We ran r²SCAN+rVV10 with HSE06 band edges on a film of monoclinic XeF4(100) on cubic BN(110) and found that its valence band offset ΔEv (positive if lower in the substrate) is -0.399 eV and its conduction band offset ΔEc (positive if lower in the substrate) is -1.54 eV.

When Ibam SiS2(010) on P4/nmm BiOCl(001) is calculated with r²SCAN+rVV10, the ideal work of separation is 0.304 J/m², the shortest distance across the interface is 3.55 Å and the interfacial dipole shift is -0.352 eV.

When orthorhombic AuSn4(010) grown on cubic RuSi(100) is calculated with r²SCAN+rVV10 (remark: this method failed a lab check: work of separation), the ideal work of separation is 2.24 J/m².

When WC-type ZrTe(10-11) grown on tetragonal MgF2(101), lattice match 2 is calculated with r²SCAN+rVV10 (remark: this method failed a lab check: work of separation), the ideal work of separation is 0.838 J/m².

When In0.1875Al0.5625Ga0.25N/Al0.1875Ga0.8125N on GaN(10−10) is calculated with HSE06+SOC (remark: this method failed a lab check: barrier for holes), the valence band offset ΔEv (positive if lower in the second layer) is -0.0906 eV.

When Ca6In2O (Fm-3m) is calculated with DFT-r2SCAN, the theoretical density is 3.28 g/cm3, the formation energy ΔEcp relative to the most competing phases is 46 meV per atom, the cohesive energy of the solid is 3.24 eV per atom and the DOS at EF is 0.50 per eV per atom.

When cubic CdSe(110) grown on cubic LaAlO3(110) is calculated with r²SCAN+rVV10, the ideal work of separation is 0.529 J/m², the shortest distance across the interface is 2.18 Å and the interfacial dipole shift is 0.754 eV.

We ran r²SCAN+rVV10 with HSE06 band edges on a film of cubic CdTe(110) on orthorhombic BaCu2Se2(100) and found that its valence band offset ΔEv (positive if lower in the substrate) is -0.121 eV and its conduction band offset ΔEc (positive if lower in the substrate) is -0.520 eV.

We ran r²SCAN+rVV10 on fcc Pd(111) grown on zircon-type YVO4(100) and found that its shortest distance across the interface is 2.05 Å and its interfacial dipole shift is 0.399 eV.

We ran r²SCAN+rVV10 on tetragonal Sn(101) grown on monoclinic Y2SiO5(20-1) (remark: this method failed a lab check: work of separation) and found that its ideal work of separation is 0.630 J/m².

We ran r²SCAN+rVV10 with HSE06 band edges on tetragonal FePt(001)/tetragonal CaHI(001) (remark: this method failed a lab check: a barrier's change between two metals on one substrate) and found that its electron barrier height is 1.30 eV and its hole barrier height is 2.61 eV.

We ran r²SCAN+rVV10 on chalcopyrite MgGeAs2(100) grown on zircon-type CaCrO4(110) and found that its ideal work of separation is 0.700 J/m², its shortest distance across the interface is 1.85 Å and its interfacial dipole shift is -0.828 eV.